HSE06 hybrid DFT run on trigonal Ga2NAs (P3m1, no. 156) (remark: doubtful: the step to a band edge, which was taken from another method's bands, may not hold here) finished: calculated energy gap between occupied and unoccupied states = 0.000 eV
PBE0 run on rhombohedral ScAlO3 (R3c, no. 161), neutral missing oxygen atom, 70-site supercell finished: calculated energy gap between occupied and unoccupied states = 3.913 eV